DFT results

[r²SCAN with semicore states] amorphous In-Ga oxide (In:Ga = 1:2), Ga atom (bonded to 4 O at 1.80 to 1.90 Å) (the 3rd highest in coupling of 5 such), defect-free, quenched sample 6 (remark: such values missed their lab check; a learned potential made the glass): ⁷¹Ga quadrupolar coupling constant C_Q = 10.4 MHz
[r²SCAN] amorphous phase of In-Ga-Zn-O with 1:4:1 cation stoichiometry, Ga atom (bonded to 4 O; 2.28 Å from the defect) at an O vacancy (charge +2; the missing O was bonded to 3 Ga; nearest metals Ga at 1.7 Å, Ga at 2.3 Å, Ga at 2.3 Å, Ga at 3.4 Å and Ga at 3.6 Å) (remark: such values missed their lab check; a learned potential made the glass): ⁷¹Ga quadrupolar coupling constant C_Q = 28.3 MHz, EFG asymmetry parameter η = 0.39
[LAK on r²SCAN geometries] amorphous form of Ga2O3, Ga atom (bonded to 4 O at 1.86 to 1.92 Å), defect-free, quenched sample 7 (remark: such values missed their lab check; a learned potential made the glass): ⁷¹Ga quadrupolar coupling constant C_Q = 14.0 MHz
[LAK on r²SCAN geometries] amorphous In-Ga mixed oxide with a molar In-to-Ga ratio of 1:5, Ga atom (bonded to 5 O; 3.70 Å from the defect) at an O vacancy (charge 0; the missing O was bonded to 1 In and 2 Ga; nearest metals Ga at 1.6 Å, Ga at 2.1 Å, In at 2.2 Å, Ga at 3.0 Å and Ga at 3.3 Å) (remark: such values missed their lab check; a learned potential made the glass): ⁷¹Ga quadrupolar coupling constant C_Q = -9.6 MHz